* the third intermediate in the aqueous cleavage of the B-N bond of B(NH2)(OH)-NHB(NH2)2 (a cluster model of boron nitride) by acid hydrolysis with H3O⁺, 3 further explicit waters, etchant at 1 mol/L, associative path; at this point: adduct: ωB97M-V/SMD//B3LYP-D4 Wiberg bond order between the central B and the leaving N 0.64, IAO net charge q(B) of the central atom 0.87 e, IAO-derived partial atomic charge on the N being displaced -0.72 e
* second transition state in the aqueous cleavage of the B-N bond of B(NH2)(OH)-NHB(NH2)2 (a cluster model of boron nitride) by F⁻, 3 further explicit waters, etchant at 1 mol/L, associative path; at this point: H transfer: ωB97M-V/SMD//B3LYP-D4 Wiberg bond order between the central B and the leaving N 0.69, IAO net charge q(B) of the central atom 0.87 e, IAO-derived partial atomic charge on the N being displaced -0.82 e
* third transition state in the aqueous cleavage of the B-N bond of B(OH)2-NHB(NH2)2 (a cluster model of boron nitride) by water (helped by H3PO4), 3 further explicit waters, etchant at 1 mol/L, associative path; at this point: B-N breaks: ωB97M-V/SMD//B3LYP-D4 Wiberg bond order between the central B and the leaving N 0.32, IAO net charge q(B) of the central atom 0.91 e, IAO-derived partial atomic charge on the N being displaced -0.78 e
* first transition state in the aqueous cleavage of the B-N bond of B(OH)2-NHB(NH2)2 (a cluster model of boron nitride) by HF, 3 further explicit waters, etchant at 1 mol/L, associative path; at this point: B-F forms: ωB97M-V/SMD//B3LYP-D4 Wiberg bond order between the central B and the leaving N 0.72, IAO net charge q(B) of the central atom 0.92 e, IAO-derived partial atomic charge on the N being displaced -0.71 e, B-F WBO (bond being formed) 0.11